According to DFT (r2SCAN), orthorhombic Ge4SeTe3 (Cmmm) has a ΔHf of -0.02 eV per atom.
At the vdW-DF-cx level, monoclinic MoOBr2I2 (C2/m) shows a ΔHf of -1.06 eV per atom.
At the DFT (r2SCAN) level, tetragonal Ca2Sn2SbP (P4mm) shows a ΔHf of -0.74 eV per atom.
According to MACE-MPA-0 (machine-learned potential), monoclinic Co5Ir (C2/m) has a ΔHf of 0.05 eV per atom.
At the DFT-PBEsol level, BeZnPb2As4 (I-4) shows a ΔHf of 0.01 eV per atom.
At the hybrid DFT (HSE06) level, Fe6MnPdB4 (Amm2) shows a ΔHf of -0.10 eV per atom.
At the hybrid DFT (HSE06) level, triclinic Al3In2P4Sb (P1) shows a ΔHf of -0.48 eV per atom.
According to hybrid DFT (HSE06), RuCuZn2 (P4/mmm) has a ΔHf of -0.16 eV per atom.
At the DFT (r2SCAN) level, rhombohedral Y2ZnTiO6 (R-3) shows a ΔHf of -3.23 eV per atom.
At the MACE-MPA-0 (machine-learned potential) level, hexagonal W4NiGaC2 (P-6m2) shows a ΔHf of 0.05 eV per atom.
According to LAK, rhombohedral CSi3Ge4 (R3m) (remark: doubtful: it includes the strain energy of another functional's geometry) has a ΔHf of 0.36 eV per atom.
According to optB86b-vdW, rhombohedral Na2Ga2SSe3 (R3m) (remark: doubtful: it includes the strain energy of another functional's geometry) has a ΔHf of -0.18 eV per atom.
At the DFT-PBEsol level, monoclinic Li2CaThTe4 (P2/m) shows a ΔHf of -1.22 eV per atom.
At the rev-vdW-DF2 level, tetragonal SrHg2In2 (I4/mmm) shows a ΔHf of -0.35 eV per atom.
At the GAM level, TiNbCu4Al2 (Pmm2) shows a ΔHf of -0.07 eV per atom.
At the DFT-PBEsol level, Ag2ZnGeS3Te (Cm) shows a ΔHf of -0.29 eV per atom.
At the hybrid DFT (HSE06) level, rhombohedral AuMnS2 (R-3m) (remark: doubtful: it relaxed to a cell whose proportions differ from the given one's by over 8%) shows a ΔHf of -0.54 eV per atom.
At the DFT (LDA) level, TiMo2N (P4/nmm) shows a ΔHf of -1.00 eV per atom.
According to DFT-PBEsol, hexagonal MgLu2N (P63/mmc) has a ΔHf of -0.90 eV per atom.
According to DFT (r2SCAN), Sr2Cu2Al (Immm) has a ΔHf of -0.15 eV per atom.
According to SCAN, monoclinic LaScGe2O7 (C2) (remark: doubtful: it includes the strain energy of another functional's geometry) has a ΔHf of -2.84 eV per atom.
According to DFT (r2SCAN), monoclinic Tl2MoO2S2 (C2/c) has a ΔHf of -1.15 eV per atom.
According to DFT (r2SCAN), orthorhombic IrSiGe (Pmn21) has a ΔHf of -0.33 eV per atom.
At the r²SCAN+D3(BJ)-ATM level, tetragonal In5P2As3 (I-4m2) shows a ΔHf of -0.37 eV per atom.
According to r²SCAN+D3(BJ)+SOC, Sc2Cu2C (R-3m) (remark: doubtful: it includes the strain energy of another functional's geometry) has a ΔHf of -0.22 eV per atom.
According to hybrid DFT (HSE06), rhombohedral BaAlCu2 (R3m) has a ΔHf of -0.15 eV per atom.
According to DFT (r2SCAN), RhB2 (Pmmn) has a ΔHf of -0.11 eV per atom.
According to hybrid DFT (HSE06), TaNbW2 (P2/m) has a ΔHf of -0.05 eV per atom.
According to r²SCAN+rVV10, monoclinic PdSiS3 (C2/m) has a ΔHf of -0.69 eV per atom.
According to DFT (r2SCAN), trigonal Hf2N2Se (P-3m1) has a ΔHf of -1.96 eV per atom.
According to hybrid DFT (HSE06), Hg2ZnSeTe2 (I-4m2) has a ΔHf of -0.40 eV per atom.
According to PET-MAD-S 1.6 (machine-learned potential), trigonal RaSr2Se3 (P-3m1) has a ΔHf of -2.31 eV per atom.